Within DFT-r2SCAN, the (001) surface of Mg5Pt2 [C2/c] (3.7 Å film) is found to have an E$_{surf}$ of 1.07 J/m2.
Within DFT-r2SCAN, rhombohedral IrBa(11$\bar{2}$0) surface [R$\bar{3}$m, No. 166] (8.7 Å slab) (remark: doubtful) is found to have an E$_{surf}$ of 0.70 J/m2.
Within DFT-PBEsol, orthorhombic PtMg$_{2}$Sr(001) surface [Cmcm, No. 63] (8.1 Å slab) is found to have an E$_{surf}$ of 0.79 J/m2.
The (100) surface of RbKCaH4 [I4mm] (11.0 Å film) was studied in DFT-HSE06, where its E$_{surf}$ equals 0.27 J/m2.
The (10-10) surface of In2Sn7 [P-31m] (9.9 Å film) was studied in MACE-MPA-0 (machine-learned potential) (remark: doubtful: the cells may differ in a second way, such as a distortion that only some of them made, so their differences needn't come from the stated change), where its E$_{surf}$ equals 0.32 J/m2.
Within DFT-r2SCAN, the (010) surface of Ag5Cu [Amm2] (8.4 Å film) is found to have an E$_{surf}$ of 1.06 J/m2.
The (010) surface of InAlSe2 [Cc] (4.3 Å film) was studied in DFT-HSE06 (remark: doubtful: it includes the strain energy of another functional's geometry), where its E$_{surf}$ equals 0.31 J/m2.
The (001) surface of Ta2NbMo8 [C2/m] (20.5 Å film) was studied in PET-OMat-S (machine-learned potential), where its E$_{surf}$ equals 3.12 J/m2.
tetragonal Sc$_{5}$CN$_{4}$(001) surface [I4/m, No. 87] (9.0 Å slab) was studied in PET-OMAD-S (machine-learned potential), where its E$_{surf}$ equals 1.39 J/m2.
orthorhombic NbHf$_{3}$CN$_{2}$(010) surface [Imm2, No. 44] (11.3 Å slab) was studied in r2SCAN+SOC (remark: doubtful: it includes the strain energy of another functional's geometry), where its E$_{surf}$ equals 1.60 J/m2.
monoclinic Zn$_{7}$Ag$_{5}$La(100) surface [C2, No. 5] (9.1 Å slab) was studied in PET-OMAD-S (machine-learned potential), where its E$_{surf}$ equals 1.12 J/m2.
hexagonal GaRuMg$_{2}$(10$\bar{1}$0) surface [P6$_{3}$/mmc, No. 194] (3.7 Å slab) was studied in r2SCAN+SOC (remark: doubtful: it includes the strain energy of another functional's geometry), where its E$_{surf}$ equals 1.27 J/m2.